Simulation summary

HfTiN2O (I4mm) was studied in DFT-r2SCAN (remark: without LO-TO splitting), where its highest optical phonon frequency at Γ equals 809 1/cm.
Ti$_{4}$NiPd intermetallic (#123) was studied in PET-OMat-S (machine-learned potential), where its K$_{0}$ equals 135 GPa.
Within r²SCAN+D3(BJ), NbSn$_{2}$S$_{3}$Se$_{3}$ (#156) (at 2 GPa) (remark: without LO-TO splitting) is found to have a highest optical phonon frequency at Γ of 364 1/cm.
Sc4ZrO4 (I4/m) was studied in DFT-HSE06, where its theoretical energy gap equals 0.00 eV.
In the lab, unstrained MoO3 (orthorhombic layer structure, Pbnm, Pnma) shows a band gap of 3.05 eV (298 K). Within GLLB-SC, epsilon-MoO$_{3}$ (+4.5% biaxial strain in the (001) plane, other dimensions held) is found to have a theoretical energy gap of 4.19 eV.
Within PET-OMat-S (machine-learned potential), HfCuPd$_{3}$Zn intermetallic (#160) (remark: without LO-TO splitting) is found to have a highest optical phonon frequency at Γ of 342 1/cm.
VIrRh$_{2}$ intermetallic (#123) was studied in r²SCAN+rVV10, where its near-Fermi-level density of states (DOS, window half-width ≈ 0.4 eV) equals 0.624 states/eV per atom.
WHfO4 (Imm2) was studied in DFT-PBEsol, where its near-Fermi-level density of states (DOS, window half-width ≈ 0.2 eV) equals 0.526 states/eV per atom, its G$_{H}$ equals 13.64 GPa, its modulus of elasticity (Hill average) equals 39.57 GPa, its Poisson's ratio (Hill) equals 0.451, its polycrystalline longitudinal elastic wave velocity v$_{l}$ equals 5.047 km s⁻¹ and its polycrystalline transverse sound velocity equals 1.505 km s⁻¹.
Ag$_{3}$Au$_{2}$Sn intermetallic (#5) was studied in WC, where its near-Fermi-level density of states (DOS, window half-width ≈ 0.4 eV) equals 0.270 states/eV per atom.
Experimentally, In0.5Ga0.5As (alloy, F-43m) has a thermal conductivity of 0.05 W/(cm K) (polycrystal, lattice part, minimum of the alloy series). CuAu-I ordered InGaAs2 (P-4m2) was studied in DFT-PBEsol, where its lowest optical phonon frequency at Γ (imaginary shown as negative) equals 58.14 1/cm, its Tr(κ$_{L}$)/3 at room temperature equals 18.28 W m⁻¹ K⁻¹, its κ$_{L}$ perpendicular to c at room temperature equals 18.59 W m⁻¹ K⁻¹, its lattice thermal conductivity parallel to c (300 K) equals 17.68 W m⁻¹ K⁻¹ and its directionally averaged lattice thermal conductivity at room temperature without isotope scattering equals 18.37 W m⁻¹ K⁻¹.
ordered Hf$_{0.5}$Zr$_{0.5}$STe (#8) (-1% biaxial strain in the (100) plane) was studied in rVV10, where its V/N equals 27.1 A^3/atom.
Within DFT-r2SCAN, Si$_{7}$C (#25) (+2.4% uniaxial strain along [010]) is found to have a V/N of 17.5 A^3/atom.
Within r²SCAN+SOC, MgY$_{2}$Ag intermetallic (#123) is found to have a near-Fermi-level density of states (DOS, window half-width ≈ 0.2 eV) of 0.903 states/eV per atom and an average Fermi velocity of 3.082 10⁵ m/s.
Within MACE-MPA-0 (machine-learned potential), Ir$_{2}$Al$_{2}$Ge (iridium aluminum germanide) (#164) is found to have a V/N of 15.9 A^3/atom.
PtPdNi$_{2}$Si$_{2}$ (platinum palladium nickel silicide) (#99) (+1.6% uniaxial strain along [001]) was studied in DFT (LDA), where its near-Fermi-level density of states (DOS, window half-width ≈ 0.2 eV) equals 0.164 states/eV per atom, its strain energy equals 2.629 meV atom⁻¹ and its uniaxial stress σ (positive in tension) equals 4.285 GPa.
Zn$_{6}$Se$_{5}$O (#157) was studied in DFT-r2SCAN, where its Tr(κ$_{L}$)/3 at room temperature equals 9.029 W m⁻¹ K⁻¹, its κ$_{L}$ perpendicular to c at room temperature equals 8.736 W m⁻¹ K⁻¹, its lattice thermal conductivity parallel to c (300 K) equals 9.614 W m⁻¹ K⁻¹ and its directionally averaged lattice thermal conductivity at room temperature without isotope scattering equals 9.346 W m⁻¹ K⁻¹.